Crystal & Symmetry & Functional & Result \\
\hline
TiCr2Si6 & C222 & DFT (r2SCAN) & plasma energy 2.46 eV; root mean square (RMS) electron velocity on the Fermi surface 3.44 ×10⁵ m/s; ρλ 34.0 ×10⁻¹⁶ Ω m²; minimum plasma frequency 2.25 eV; ω_p,max 2.75 eV; ρ × λ (best axis) 30.9 ×10⁻¹⁶ Ω m² \\
cubic strontium platinum phosphide SrPtP & P213, cubic & DFT (r2SCAN) & plasma energy 1.38 eV; root mean square (RMS) electron velocity on the Fermi surface 2.67 ×10⁵ m/s; ρλ 77.6 ×10⁻¹⁶ Ω m² \\
monoclinic magnesium nickel phosphide MgNi3P2 & C2/m, monoclinic & DFT (r2SCAN) & plasma energy 2.63 eV; root mean square (RMS) electron velocity on the Fermi surface 2.80 ×10⁵ m/s; ρλ 21.9 ×10⁻¹⁶ Ω m²; minimum plasma frequency 2.25 eV; ω_p,max 3.15 eV; ρ × λ (best axis) 15.9 ×10⁻¹⁶ Ω m² \\
orthorhombic lithium ruthenium oxide LiRuO4 & Cmcm, orthorhombic & DFT (r2SCAN) & plasma energy 1.11 eV; root mean square (RMS) electron velocity on the Fermi surface 0.97 ×10⁵ m/s; ρλ 42.7 ×10⁻¹⁶ Ω m²; minimum plasma frequency 0.89 eV; ω_p,max 1.44 eV; ρ × λ (best axis) 25.9 ×10⁻¹⁶ Ω m² \\